DFT results

compound	system	method	remark	result
CH2 adsorbed on Ru(10-11)	-	optB88-vdW//rev-vdW-DF2	the same calculation in rev-vdW-DF2 missed its lab check	formation energy with CH4(g) and H2(g) as reference states 0.31 eV
one F atom replacing one O atom in a-InGaZnO4 at a reduced density of 5.24 g/cm³	host O site (original neighbors: Ga 1.82 Å, Zn 1.90 Å, In 2.11 Å), Fermi level: CBM, references: 1/2 F2, 1/2 O2	DD-PBE0	a learned potential made the glass; not checked against measurements; one site in one model	E_f (q = +1) -0.06 eV; E_f (q = -1) -0.49 eV
SiH2N(CH3)2 adsorbed on the Si-terminated NbSi2(10-12) surface	-	rev-vdW-DF2	this method missed its lab check	ΔE_form (ref. CH4(g), NH3(g), SiH4(g), H2(g)) -0.09 eV
F interstitial in amorphous In-Ga-Zn-O (In:Ga:Zn = 10:1:1)	fluoride site at q = -1, F–In bond lengths 2.14, 2.52 and 2.54 Å, E_F at the CBM, referenced to ½F2	HISS	a learned potential made the glass; not checked against measurements; one site in one model	E_f (q = -1) -3.78 eV